Task: estimate the HSE06 hybrid DFT result for the (101) surface of PtCuGa4 in P4/mmm (13.5 Å film).
Answer: vacuum work function 4.26 eV

Q: What does vdW-DF-cx give for a (100)-oriented film of AgNbHf (roughly 8 Å in thickness, outermost Ag sites occupied by Cu)?
A: The vacuum work function is 3.25 eV.

Q: What does r2SCAN meta-GGA give for RhIrFeSc in F-43m, cubic?
A: The elastic tensor component C<sub>12</sub> is 146.1 GPa, the elastic tensor component C<sub>44</sub> is 91.37 GPa, the largest on-site spin moment is 3.485 μ_B, the Poisson's ratio (Voigt–Reuss–Hill average) is 0.316, the longitudinal sound velocity v<sub>l</sub> (polycrystalline) is 5.187 km/s and the shear sound speed (polycrystalline) is 2.691 km/s.

Q: What does PET-MAD-S 1.6 (machine-learned potential) give for Ba2Au in I4/mcm?
A: The Hill shear modulus is 11.63 GPa, the Hill Young's modulus E<sub>H</sub> is 30.12 GPa, the elastic tensor component C<sub>11</sub> is 46.16 GPa, the elastic tensor component C<sub>12</sub> is 16.34 GPa, the elastic tensor component C<sub>13</sub> is 12.94 GPa and the elastic tensor component C<sub>33</sub> is 43.69 GPa.

Q: What does DFT (PBEsol) give for Pt<sub>2</sub>Ti(010) surface in Immm, orthorhombic (slab thickness = 5.7 Å)?
A: The electronic DOS in a window of about ±0.2 eV centered on the Fermi energy is 0.943 states/eV per atom.

Task: estimate the PET-MAD-S 1.6+D3(BJ) (machine-learned potential) result for Rb<sub>2</sub>TeAt<sub>6</sub> in I4/m, tetragonal.
Answer: mean atomic volume 47.6 Å3/atom

Q: What does HSE06 hybrid DFT give for AlCoTa<sub>4</sub> in P4/mcc, tetragonal?
A: The computed energy band gap is 0.00 eV.

Q: What does HISS give for Mo<sub>4</sub>W<sub>2</sub>Nb<sub>3</sub>(10-10) surface in P-3m1, trigonal (slab thickness = 15.5 Å)?
A: The computed energy band gap is 0.00 eV.

Task: estimate the HSE06 hybrid DFT result for Co<sub>5</sub>Ta<sub>4</sub> in I4/mmm, tetragonal.
Answer: computed energy band gap 0.00 eV

Q: What does r2SCAN meta-GGA give for a sheet of Hf2TiS6?
A: The lattice parameter a is 6.200 Å and the vertical distance between the top and bottom atoms is 2.841 Å.

Task: estimate the HSE06 hybrid DFT result for neutral B<sub>i</sub> in Ga<sub>5</sub>Rh<sub>2</sub> in P-1, triclinic (supercell of 28 atoms).
Answer: electronic DOS in a window of about ±0.4 eV centered on the Fermi energy 0.207 states/eV per atom

Task: estimate the LDA+U result for a sheet of UNI in P4/nmm (2 layers).
Answer: ionization potential (IP) 4.94 eV

Q: What does HISS give for ZnCd<sub>3</sub>S<sub>3</sub>Te(010) surface in Cm, monoclinic (slab thickness = 8.3 Å)?
A: The ionization potential (IP) is 6.67 eV.

Q: What does DFT (PBEsol) give for Co<sub>4</sub>RuFeSc<sub>2</sub>C<sub>2</sub> in I4/mmm, tetragonal?
A: The electronic DOS in a window of about ±0.4 eV centered on the Fermi energy is 0.617 states/eV per atom, the near-E<sub>F</sub> spin polarization is -23.27 %, the Hill shear modulus is 123.8 GPa, the Hill Young's modulus E<sub>H</sub> is 316.2 GPa, the highest Γ-point phonon frequency of the simulation cell is 764.2 cm⁻¹ and the largest on-site spin moment is 0.586 μ_B.

Task: estimate the r2SCAN meta-GGA result for an atomically thin sheet of Sn<sub>2</sub>MnO<sub>2</sub>Cl<sub>2</sub> in C2/m, monoclinic (2-layer slab) (remark: not the ground state).
Answer: total magnetic moment per atom 0.71 μB/atom

Task: estimate the DFT (PBEsol) result for Br<sub>Se</sub> in Y<sub>6</sub>P<sub>3</sub>TeSe<sub>2</sub> in P-1, triclinic (substituted fraction x = 1/6).
Answer: substitution energy 0.94 eV

Q: What does DFT-LDA give for a 2D slab of La2SeSTe4 in Amm2 (2-layer) (remark: doubtful: the differences between the cells may be largely numerical noise or rounding)?
A: The vacuum work function is 5.10 eV.

Task: estimate the r2SCAN meta-GGA result for neutral Al<sub>Ru</sub> (site 2 of 2) in Al<sub>3</sub>CoRu<sub>2</sub> in P4/nmm, tetragonal (24-atom cell, μ<sub>i</sub> = μ<sub>i</sub>(pure element)).
Answer: E<sub>form</sub> 0.23 eV

Task: estimate the HSE06 hybrid DFT result for a (001)-oriented film of AgRbS<sub>3</sub> (with a thickness of about 10 Å, orientation given in the ordered crystal's own axes).
Answer: computed energy band gap 2.33 eV

Task: estimate the r2SCAN+rVV10 result for Al<sub>4</sub>Ni<sub>2</sub>HfY(010) surface in Amm2, orthorhombic (slab thickness = 4.1 Å).
Answer: vacuum work function 4.22 eV

Task: estimate the DFT (PBEsol) result for CoFe<sub>14</sub>Ge in Cmmm, orthorhombic.
Answer: lattice parameter a 5.650 Å, b-axis lattice constant 7.911 Å and c-axis lattice parameter 7.910 Å

Q: What does SCAN give for CuMg<sub>2</sub>As<sub>2</sub>O<sub>8</sub> in P-1, triclinic?
A: The largest on-site spin moment is 0.700 μ_B.

Q: What does GAM give for Pb6Te3SeS2 in Pmmm (remark: doubtful: the cell and its end members may not have kept one structure)?
A: The formation energy referenced to the Pmmm phases of Pb<sub>2</sub>TeSe and Pb<sub>2</sub>TeS is 7.27 meV/atom.

Task: estimate the HSE06 hybrid DFT result for PdCoZr<sub>4</sub>(101) surface in P4/mcc, tetragonal (slab thickness = 8.3 Å).
Answer: computed energy band gap 0.00 eV